Calculated properties

Q: What does r2SCAN+rVV10 give for monoclinic Pb<sub>2</sub>SiSe<sub>4</sub> (space group P2<sub>1</sub>/c, No. 14)?
A: The D<sub>calc</sub> is 6.34 g/cm3, the energy above the convex hull of competing phases is -16 meV atom⁻¹ and the cohesion energy is 3.73 eV/atom.

Task: estimate the r2SCAN result for orthorhombic Pt<sub>2</sub>Ga (space group Pmma, No. 51).
Answer: D<sub>calc</sub> 17.05 g/cm3, energy above the convex hull of competing phases -8 meV atom⁻¹, cohesion energy 5.29 eV/atom and DOS at E<sub>F</sub> 0.15 per eV per atom